With r2SCAN on HSE06 geometries, we obtain for Ge on Si's site next to interstitial N in diamond cubic Si in Fd-3m (charge 0, spin 1/2, about Cs symmetry, nucleus: Ge with 4 Si at 2.41 to 2.49 Å, part of the defect, 3.98 Å from the atom with the most spin) a net spin on the atom (in its Voronoi cell) of 0.001 electrons.
With PBEsol on HSE06 geometries, we obtain for an interstitial ruthenium atom in monoclinic hafnium(IV) oxide in P2₁/c (charge +1, spin 1/2, about Ci symmetry, nucleus: Hf with 7 O at 2.03 to 2.28 Å, 4.72 Å from the atom with the most spin, mean of 2 alike) a net spin on the atom (in its Voronoi cell) of 0.009 electrons.